Simulation summary

| compound | symmetry | case | theory | d_min(Mg–N), q = +1 [Å] | displacement of Mg from the lattice site in charge state +1 [Å] | d_min(Mg–N), q = 0 [Å] | displacement of Mg from the lattice site in charge state 0 [Å] |
|---|---|---|---|---|---|---|---|
| silicon carbodiimide nitride | Aea2 | point defect Mg_Si | DD-RSH-CAM | 1.90 | 0.38 | 1.90 | 0.36 |